DFT results

[WC] Sc₄CoZnAlGa (R3m, rhombohedral): theoretical Eg = 0.00 eV
[HSEsol] Zr₂PtSiGe (I4/m, tetragonal): theoretical Eg = 0.00 eV
[OFR2] BiNbO4 (Cmc21): theoretical Eg = 2.46 eV; vs measured: BiNbO4 (phase not stated): band gap 2.6 eV
[PBEsol+D3(BJ)] BaS (Pm3̄m, cubic), 3 GPa: theoretical Eg = 1.10 eV; vs measured: BaS (rock salt, Fm-3m) at ambient pressure: band gap 3.8 eV
[r2SCAN0] Sr₄As₂ClBr (P1̄, triclinic), 6 GPa: theoretical Eg = 1.63 eV
[evGW0@PBEsol] Hf₂TeSH₂Br₂ (Pm, monoclinic): theoretical Eg = 2.52 eV
[HSE06 hybrid DFT] HgCd₆S₇ (R3m, rhombohedral): theoretical Eg = 1.64 eV
[GW (G0W0@PBE)] LiAuH₂S₂ (Pm, monoclinic): theoretical Eg = 1.68 eV